Calculated properties

PET-OMat-S (machine-learned potential) run on WTaN₂ (space group P6̄, no. 174) finished: mean atomic volume = 11.2 A^3/atom
r²SCAN run on GaAlNi₄Hf₄Sb₂ (space group I4̄, no. 82) finished: mean atomic volume = 17.8 A^3/atom
GGA-PBEsol run on RbHS (space group I4/m, no. 87) finished: mean atomic volume = 21.7 A^3/atom
r²SCAN run on AuRb₄I₃ (space group Cmmm, no. 65), at 4 GPa finished: mean atomic volume = 39.4 A^3/atom